DFT results

At the rev-vdW-DF2//r2SCAN+rVV10 level, the reaction Hf(MeCp)2Me2 → Hf(MeCp)2Me* + Me* (opening one of the surface's Si-Si bonds; Hf(MeCp)2Me2 = dimethylbis(methylcyclopentadienyl)hafnium) on Si(100)-(2×1), with one H on each dimer atom (1.18 nm² cell) (remark: r2SCAN+rVV10 missed its lab check on barriers; a lower path may exist; a structure isn't fully relaxed; crowded by its periodic images) shows a barrier height measured from the adsorbed state of 1.69 eV and a transition-state level, with the zero of energy at the separated reactants of 1.13 eV.
At the HSE06-D3(BJ)//r2SCAN+rVV10 with a ωB97M-V cluster correction level, the etch step (*O)2SiF2 + CH3F(g) → (*O)SiF3 + *OCH3 (CH3F breaking the Si-O back bond) on α-quartz SiO₂(0001) at a coverage of 9.7 F nm⁻² (simulation cell of 1.44 nm²) (remark: r2SCAN+rVV10 missed its lab check on barriers) shows a barrier height ΔE‡ above the adsorbed pre-reaction complex of 2.91 eV, a transition-state energy minus the sum of the isolated reactant energies of 2.71 eV, an activation energy of the reverse reaction of 2.23 eV and an effective activation energy Ea,eff (greatest rise from any state to any later state) of 2.91 eV.